DFT results

C10H8Cl2AgI2N2 in P-1 (-3.6% biaxial strain in the (001) plane) was studied in r2SCAN+D3(BJ), where its longest center-to-vertex distance in the Cl coordination polyhedron equals 2.647 Å and its relative change in the (001) interplanar spacing equals 2.425 %.
Within rev-vdW-DF2, CrSCl in Pmmn (-1% biaxial strain in the (001) plane) is found to have a longest center-to-vertex distance in the Cl coordination polyhedron of 2.355 Å and a relative change in the (001) interplanar spacing of 1.221 %.